First-principles data

Within r2SCAN+rVV10, Zn substituting for Pt (site 3 of 4) in Pt9Pd2Au (P4/mmm) (1 in 36) is found to have a density of states within about 0.4 eV of the Fermi energy of 1.301 states/eV per atom.